DFT results

compound & space group & functional & result \\
\hline
BaRh2AsP & Cmcm & r²SCAN & average interband ε₂ between 800 and 2500 nm 28 \\
Hf2N & P4_2/mnm & r²SCAN & CIELAB lightness 70; a* coordinate in CIELAB color space 3; colour coordinate b* 2; CIELAB chroma C* 4 \\
Co3OF5 & P21 & HSE & calculated Eg^dir 2.75 eV \\
NaInTeS & Cc & r2SCAN+rVV10 shifted to the HSE06 gap & calculated absorption onset relative to the band gap 0.12 eV; E_onset (direct absorption, α = 10/μm) 3.22 eV; linear absorption coefficient (direct transitions, 589 nm) 0.00 per μm; photovoltaic efficiency limit of a 0.5 μm film from direct optical transitions 10.9 % \\
Ti4In2BN & P-3m1 & r²SCAN & 2p orbital population per B atom (occupied states) 2.7; occupied B 2p band centre relative to EF -1.94 eV; 2p orbital population per N atom (occupied states) 4.1; occupied N 2p band centre relative to EF -5.54 eV \\
CoRhIr2 & Cm & r²SCAN & 3d orbital population per Co atom (occupied states) 7.6; occupied Co 3d band centre relative to EF -2.63 eV; 4d orbital population per Rh atom (occupied states) 8.2; occupied Rh 4d band centre relative to EF -3.31 eV; 5d orbital population per Ir atom (occupied states) 7.9; occupied Ir 5d band centre relative to EF -3.77 eV \\
HfZr2Bi3 & Cmcm & r2SCAN+rVV10 & bare intraband plasma frequency ħω_p 2.29 eV; smallest principal Drude plasma energy ħω_p 1.97 eV; energy of the lowest-lying plasmon 16.93 eV; absorptance averaged over the solar spectrum in the opaque limit 48 %; T_vis of a 10 nm film 22 %; hyperbolic bandwidth 0.00 eV \\
C10H11Br2CuNO5S & P-1 & HSE & magnitude of the largest Cu magnetic moment within atomic spheres 0.74 μB \\
C10H18Cl2O2 & P21 & r2SCAN+rVV10 & E_form -0.3 eV atom⁻¹ \\
Y5Sn3 & P6_3/mcm & r²SCAN & plasma frequency 1.61 eV; √⟨v_F²⟩ 2.37 ×10⁵ m/s; ρλ 48.6 ×10⁻¹⁶ Ω m²; smallest intraband plasma frequency 1.51 eV; largest intraband plasma frequency 1.79 eV; ρλ along the most favorable axis 36.9 ×10⁻¹⁶ Ω m² \\
Sr4GeBr4 & C2/m & r2SCAN+rVV10 & energy separation between the two highest valence bands 0.76 eV \\
Rb3Ba2RuO6 & C2/m & r²SCAN & a-axis electron effective mass 2.8 m_0 \\
BaCe2ZnS5 & I4/mcm & r2SCAN shifted to the HSE06 gap & index of refraction at 589 nm for light polarized perpendicular to the c-axis 2.57; refractive index along the c axis at 589 nm 2.43 \\
Mn14FeCo & P4/mmm & r²SCAN & minimum Mn–Co interatomic distance 2.62 Å; minimum Mn–Fe interatomic distance 2.62 Å; first-neighbor distance r(Mn–Mn) 2.62 Å \\
NaTl3Pa2Te6 & C2/m & r2SCAN+rVV10 shifted to the HSE06 gap & long-wavelength index of refraction 2.85; high-frequency dielectric constant 8.14; refractive index at 589 nm 3.20; long-wavelength refractive-index anisotropy 0.186; birefringence Δn at 589 nm 0.274; E_onset (direct absorption, α = 1/μm) 1.65 eV \\
SrRh3Ge2 & P6/mmm & r²SCAN & electric field gradient Vzz at Ge -8.33 ×10²¹ V/m²; Ge quadrupolar asymmetry parameter ηQ 0.00; magnitude of CQ(Ge) 39.5 MHz; position of the highest-frequency peak in the germanium NQR spectrum 6.58 MHz \\
HfTi4N6 & Cmcm & r²SCAN & absorption cross section per particle volume (C_abs/V) for a small sphere immersed in water, 400 to 700 nm 8.2 μm²/μm³; absorption cross section per particle volume (C_abs/V) for a small sphere immersed in water, 700 to 1350 nm 15 μm²/μm³ \\
Ca2UPuN4 & P2/m & r²SCAN & minimum U–N interatomic distance 2.25 Å; minimum Pu–N interatomic distance 2.42 Å; minimum Ca–N interatomic distance 2.52 Å \\
FrSrAs & P4/nmm & r2SCAN+rVV10 & shear elastic modulus 8.9 GPa; Young's modulus of elasticity 23.2 GPa; Poisson's ratio σ 0.31; calculated density 5.17 g cm⁻³; inverse volume compressibility 20.2 GPa; universal elastic anisotropy index 1.8 \\
C18H16BrNO4 & P21 & r2SCAN+rVV10 & CBM effective mass 12.00 m_0 \\
MnNiCuIn & F-43m & r²SCAN & CIELAB lightness 73; a* coordinate in CIELAB color space 7; colour coordinate b* 2; CIELAB chroma C* 7 \\
ordered Sr3Sb1.5P0.5 & P2_1/c & r2SCAN+rVV10 & CBM effective mass 0.25 m_0 \\
Cs8Sb2Se & Immm & r2SCAN+rVV10 & m*_DOS (electrons) 0.30 m_0; effective density of states in the conduction band at 300 K 4.1e+18 per cm³; spacing of the two lowest CBs 0.79 eV; effective mass of holes 1.2 m_0; m*_DOS,h 2.0 m_0; NV (300 K) 7.3e+19 per cm³ \\
VMn3Ru4 & Pmmm & r²SCAN & volume 13 Å³ per atom \\